{"formula": "NbMoSe₄", "sg": "P6̄m2", "xc": "rev-vdW-DF2", "density of electronic states g(E) within roughly 0.4 eV on either side of the Fermi level [states/eV per atom]": 0.400}
{"formula": "Ni₈CO", "sg": "P4/mmm", "xc": "DFT (r2SCAN)", "remark": "doubtful", "density of electronic states g(E) within roughly 0.4 eV on either side of the Fermi level [states/eV per atom]": 1.001, "spin polarisation of the electronic states near the Fermi level [%]": -59.59}
{"formula": "NbMoS₄", "sg": "Cm", "case": "Ta substituting for Nb, 16.7% Ta-doped", "xc": "r2SCAN+D3(BJ)", "remark": "doubtful", "density of electronic states g(E) within roughly 0.4 eV on either side of the Fermi level [states/eV per atom]": 0.404}
{"formula": "BaHfSe₆", "case": "atomically thin sheet", "xc": "rVV10", "remark": "doubtful", "density of electronic states g(E) within roughly 0.4 eV on either side of the Fermi level [states/eV per atom]": 0.350}
{"formula": "In₄AlN₂Sb₃", "sg": "Cm", "case": "Se substituting for Sb (next to 4 In), 1 in every 9 substituted", "xc": "DFT (PBE)", "density of electronic states g(E) within roughly 0.4 eV on either side of the Fermi level [states/eV per atom]": 0.222}
{"formula": "HfZr3Ti2N6", "sg": "P-3m1", "case": "neutral Ti vacancy, 48-atom cell", "xc": "RPBE", "density of electronic states g(E) within roughly 0.4 eV on either side of the Fermi level [states/eV per atom]": 0.319}
{"formula": "AlNi", "sg": "P4/mmm", "xc": "DFT (r2SCAN)", "remark": "doubtful", "density of electronic states g(E) within roughly 0.4 eV on either side of the Fermi level [states/eV per atom]": 0.409}
{"formula": "FeCo₂NiB₂", "sg": "Cm", "xc": "DFT (PBEsol)", "density of electronic states g(E) within roughly 0.4 eV on either side of the Fermi level [states/eV per atom]": 1.029, "spin polarisation of the electronic states near the Fermi level [%]": -41.94, "largest on-site spin moment [μB]": 1.862, "mixing enthalpy with respect to Fmm2 Fe₃NiB₂ and Fmm2 Co₃NiB₂ [meV/atom]": 7.340}